DFT results

- Zr(MeCp)2 adsorbed on Al-terminated D023-ZrAl3(110): rev-vdW-DF2 minimum bond length from adsorbed-species zirconium to surface aluminum 2.85 angstrom, minimum bond length from adsorbed-species carbon to surface aluminum 2.27 angstrom, longest C–C bond in the adsorbed species 1.50 angstrom, maximum Zr-C bond length within the adsorbate 2.89 angstrom